Compound & Space group & Method & Plasma frequency [eV] & Rms Fermi velocity [×10⁵ m/s] & Resistivity times mean free path [×10⁻¹⁶ Ω m²] & Lowest plasma frequency [eV] & Highest plasma frequency [eV] & Resistivity times mean free path along best axis [×10⁻¹⁶ Ω m²] \\
\hline
rhombohedral Hf$_{2}$NbFe$_{8}$Al intermetallic & R3m & r2SCAN & 3.00 & 2.94 & 17.0 & 2.95 & 3.11 & 17.0 \\